Calculated properties

Within r2SCAN + Kubo-Greenwood on PBEsol geometries, randomly distributed Zr vacancies in tetragonal Al3Zr [I4/mmm, #139] (D023 structure, 5.8 per 100 lattice sites, or 23% of the Zr sites, atoms at rest, averaged over directions) (remark: not checked against measurements) is found to have a residual resistivity of 145 μΩ cm and a residual resistivity per defect concentration of 25 μΩ cm per % of sites.